First-principles data

According to r²SCAN, HfRe in Pm-3m has a mass per unit volume of 17.45 g/cm3, an energy relative to competing phases of 20 meV per atom, a cohesive energy of 7.29 eV per atom and a total DOS at the Fermi energy of 0.66 per eV per atom.

At the r2SCAN+rVV10 level, Hg3Br2 in C2/m shows an atomic volume of 28 A^3/atom.

At the r²SCAN level, Ba2SrNbO5(OH) in P1 shows a theoretical bandgap energy of 4.0 eV.

At the DD-RSH-CAM with spin-orbit coupling level, PbLaO2Cl in Cmcm shows a theoretical bandgap energy of 4.7 eV.

At the r²SCAN level, half-Heusler ScAuSn in F-43m shows a magnetic moment of 0.0 μ_B/atom.

According to r2SCAN+U, Li2Ni2CoO5 in C2/m has an atomic volume of 8 A^3/atom.

According to r²SCAN, Zr3InC in Pm-3m has a magnetic moment of 0.0 μ_B/atom.

According to r²SCAN, Fe2Se3 in Cc has a mass per unit volume of 4.74 g/cm3 and a cohesive energy of 3.70 eV per atom.